Calculated properties

At the r2SCAN-D4//ωB97X-D3(BJ) level, the gas-phase dissociative ionization e⁻ + Zn(OH)(iPr-amd) → Zn(iPr-amd)⁺ + OH + 2 e⁻ (iPr-amd: N,N'-diisopropylacetamidinato) (remark: not checked against measurements) shows a thermochemical threshold energy at 0 K of 10.60 eV.
According to PBE0-D3(BJ)//ωB97X-D3(BJ), the gas-phase dissociative ionization e⁻ + InF2Cl → InF2⁺ + Cl + 2 e⁻ (remark: not checked against measurements) has a thermochemical threshold energy at 0 K of 12.56 eV.
At the B2GP-PLYP-D3(BJ)//ωB97X-D3(BJ) level, the gas-phase dissociative ionization e⁻ + InMe2(NiPr2) → InMe2 + NiPr2⁺ (rearranged) + 2 e⁻ (remark: not checked against measurements) shows a thermochemical threshold energy at 0 K of 7.78 eV.
According to PBE0-D3(BJ)//ωB97X-D3(BJ), the dissociative (e,2e) ionization of gas-phase Co(SiCl3)(CO)4 to CO⁺ and neutral Co(SiCl3)(CO)3 (remark: not checked against measurements; the double hybrid and the other functionals disagree) has a thermochemical threshold energy at 0 K of 15.56 eV.
At the PBE0-D3(BJ)//ωB97X-D3(BJ) level, the gas-phase dissociative ionization e⁻ + Te(NHMe)2 → Te(NHMe)⁺ + NHMe + 2 e⁻ (remark: not checked against measurements; a ground state's spin is unsure) shows a thermochemical threshold energy at 0 K of 9.70 eV.
According to B2GP-PLYP-D3(BJ)//ωB97X-D3(BJ), the gas-phase dissociative ionization e⁻ + GeCl3(acac) → GeCl2(acac)⁺ + Cl + 2 e⁻ (acac: acetylacetonato) (remark: not checked against measurements) has a thermochemical threshold energy at 0 K of 9.31 eV.
At the B2GP-PLYP-D3(BJ)//ωB97X-D3(BJ) level, the dissociative (e,2e) reaction of gas-phase C2F3Cl leading to neutral CF2CCl and the F⁺ ion (parent molecule: chlorotrifluoroethylene) (remark: this method's mean absolute error is over its lab check's limit) shows a thermochemical threshold energy at 0 K of 22.35 eV.
At the PBE0-D3(BJ)//ωB97X-D3(BJ) level, the gas-phase dissociative ionization e⁻ + IrMeF2 → IrMeF + F⁺ + 2 e⁻ (remark: not checked against measurements; a ground state's spin is unsure) shows a thermochemical threshold energy at 0 K of 21.95 eV.